{"compound": "In4S3", "space_group": "Pnnm", "method": "r2SCAN+rVV10", "net magnetic moment [μB/atom]": 0.0}
{"compound": "scandium sesquiselenide (Sc2Se3)", "space_group": "Fddd", "method": "HSE06", "theoretical least direct gap [eV]": 1.38, "theoretical band gap with spin-orbit coupling [eV]": 1.22, "lab value": "band gap 2.13 eV"}
{"compound": "Ti12Ga8N3S", "space_group": "R32", "system": "no spin", "method": "r2SCAN", "density [g/cm³]": 5.99, "cohesive energy [eV/atom]": 4.99, "states at Fermi level [per eV per atom]": 0.53}
{"compound": "Ba3Mg8Cd(PO4)8", "space_group": "P-3", "method": "r2SCAN0", "net magnetic moment [μB/atom]": 0.0}
{"compound": "PdTeSe", "space_group": "P3m1", "method": "optB86b-vdW", "formation energy [eV/atom]": -0.3}
{"compound": "CeFeCo", "space_group": "Imma", "method": "r2SCAN", "bulk modulus [GPa]": 98}
{"compound": "TbNi2Ge2", "space_group": "I4/mmm", "method": "r2SCAN", "density [g/cm³]": 8.80, "energy above competing phases [meV/atom]": -44, "states at Fermi level [per eV per atom]": 0.61}
{"compound": "BaHo2FeS5", "space_group": "I4/mcm", "system": "(101) surface", "method": "r2SCAN", "remark": "perhaps lowered by a distortion", "surface energy [J/m2]": 0.6}
{"compound": "TiTaN3", "space_group": "Pnma", "system": "(100) surface", "method": "r2SCAN", "surface energy [J/m2]": 1.1}
{"compound": "ordered AlSb0.5P0.5", "space_group": "P-4m2", "method": "r2SCAN", "volume [Å³/atom]": 25}
{"compound": "scheelite-type rubidium metaperiodate", "method": "r2SCAN", "bulk modulus [GPa]": 23}
{"compound": "ScAsTe", "space_group": "Pnma", "method": "HSE06 with spin-orbit coupling", "excess of the least direct gap over the band gap by HSE06 with spin-orbit coupling [eV]": 0.07, "narrowing of HSE06's band gap by spin-orbit coupling [eV]": 0.04}